Simulation summary

HSE06 + spin-orbit coupling run on Pb6Se5 [C2/m, no. 12] finished: 300 K intrinsic carrier concentration = 1.8e+20 cm^-3, 600 K intrinsic carrier concentration = 2.5e+20 cm^-3, 900 K intrinsic carrier concentration = 3.4e+20 cm^-3
r2SCAN + spin-orbit coupling run on SrLiAs [Pnma, no. 62] finished: 900 K intrinsic carrier concentration = 9.2e+15 cm^-3